DFT (PBEsol) gives a (0 1 0)-oriented surface of cesium strontium zinc selenide (Cs$_2$SrZn$_2$Se$_4$) [C2/m] (4.2 Å thin film) an IP of 4.3 eV.

DFT (PBEsol) predicts that the ordered AlP$_{0.4}$Sb$_{0.6}$(1 0 0) surface [Imm2] (8.3 Å thin film) has an IP of 5.2 eV.

DFT (r2SCAN) gives a (010) slab of ordered Mg$_{0.2}$Cd$_{0.8}$Se (t$_{film}$ ≈ 9 Å, surface ∥ parent {110}_cubic, outermost Se → Te) an IP of 5.5 eV.

DFT (LDA) gives the chalcopyrite silver indium diselenide(1 1 0) surface [I$\bar{4}$2d] (6.4 Å thin film) an IP of 5.8 eV.

hybrid DFT (HSE06) gives the (110) surface of RbAlS2 [Ama2] (10.5 Å film) an IP of 6.1 eV.

PBEsol+D3 gives the Hg$_2$ZnSeTe$_2$(0 1 0) surface [Cm] (4.4 Å thin film) an IP of 5.3 eV.

optB88-vdW gives a (1 1 0)-oriented surface of potassium gold carbide (KAuC$_2$) [P4/mmm] (14.9 Å thin film) an IP of 5.2 eV.

DFT (LDA) predicts that a sheet of NaAlP2Se6 [C2] (1 layer) has an IP of 6.3 eV.